[HSE] theta-Al2O3 [C2/m], N on O's site next to a vacancy of Al, charge -1, spin 1/2, on the Al site with 4 O at a mean 1.77 Å and the O site with 3 Al at a mean 1.79 Å, about C1 symmetry, nucleus: O with 4 Al at 1.78 to 2.03 Å, 2.89 Å from the atom with the most spin (remark: this charge is never the stable one): principal ¹⁷O hyperfine value (smallest in size) = -2.81 MHz, principal ¹⁷O hyperfine value (middle in size) = -2.84 MHz, principal ¹⁷O hyperfine value (largest in size) = -7.87 MHz, core-polarization part of the isotropic ¹⁷O hyperfine coupling = 1.08 MHz
[HSE] hexagonal La2O3 [P-3m1], Bi on La's site, charge +1, spin 1/2, about C3v symmetry, nucleus: O with 5 La at 2.53 to 2.77 Å, 3.15 Å from the atom with the most spin, mean of 3 alike (remark: this charge is never the stable one): principal ¹⁷O hyperfine value (smallest in size) = 0.20 MHz, principal ¹⁷O hyperfine value (middle in size) = 0.40 MHz, principal ¹⁷O hyperfine value (largest in size) = -27.5 MHz, core-polarization part of the isotropic ¹⁷O hyperfine coupling = 8.02 MHz
[HSE] cubic Y2O3, nickel atom occupying an yttrium lattice site, charge -2, spin 1/2, on the Y site with 6 O at a mean 2.28 Å, about C1 symmetry, nucleus: O with 1 Ni at 2.01 Å and 3 Y at 2.21 to 2.31 Å, 2.01 Å from the atom with the most spin: principal ¹⁷O hyperfine value (smallest in size) = 2.06 MHz, principal ¹⁷O hyperfine value (middle in size) = 3.51 MHz, principal ¹⁷O hyperfine value (largest in size) = -6.68 MHz, core-polarization part of the isotropic ¹⁷O hyperfine coupling = 1.19 MHz
[HSE] HfO2 [Pca21], Y on Hf's site next to a vacancy of O, charge +2, spin 1/2, on the O site with 3 Hf at a mean 2.10 Å, about C1 symmetry, nucleus: O with 3 Hf at 2.03 to 2.18 Å, 4.95 Å from the atom with the most spin (remark: the electron may be partly the host's own): principal ¹⁷O hyperfine value (smallest in size) = 0.23 MHz, principal ¹⁷O hyperfine value (middle in size) = 0.29 MHz, principal ¹⁷O hyperfine value (largest in size) = -9.90 MHz, core-polarization part of the isotropic ¹⁷O hyperfine coupling = 2.77 MHz
[HSE] monoclinic ZrO2 [P21/c], C on O's site next to Hf on Zr's site, charge +1, spin 1/2, on the O site with 3 Zr at a mean 2.09 Å, about C1 symmetry, nucleus: O with 1 C at 1.44 Å and 3 Zr at 2.23 to 2.24 Å, 1.44 Å from the atom with the most spin: principal ¹⁷O hyperfine value (smallest in size) = 1.21 MHz, principal ¹⁷O hyperfine value (middle in size) = 3.01 MHz, principal ¹⁷O hyperfine value (largest in size) = -34.5 MHz, core-polarization part of the isotropic ¹⁷O hyperfine coupling = 8.88 MHz
[HSE] alpha-quartz SiO2, complex of a hafnium atom occupying a silicon lattice site and a tin atom occupying a silicon lattice site, charge +1, spin 1/2, about C1 symmetry, nucleus: O with 1 Si at 1.62 Å and 1 Hf at 1.92 Å, 2.56 Å from the atom with the most spin: principal ¹⁷O hyperfine value (smallest in size) = -6.92 MHz, principal ¹⁷O hyperfine value (middle in size) = -7.26 MHz, principal ¹⁷O hyperfine value (largest in size) = -30.5 MHz, core-polarization part of the isotropic ¹⁷O hyperfine coupling = 6.19 MHz
[HSE] cubic In2O3, complex of a magnesium atom occupying an indium lattice site and a silicon atom occupying an indium lattice site, charge +1, spin 1/2, on the In site with 6 O at a mean 2.18 Å and the In site with 6 O at a mean 2.19 Å, about C1 symmetry, nucleus: O with 4 In at 2.13 to 2.23 Å, 2.67 Å from the atom with the most spin (remark: a lower, rearranged state exists): principal ¹⁷O hyperfine value (smallest in size) = 2.25 MHz, principal ¹⁷O hyperfine value (middle in size) = 2.73 MHz, principal ¹⁷O hyperfine value (largest in size) = -19.4 MHz, core-polarization part of the isotropic ¹⁷O hyperfine coupling = 5.87 MHz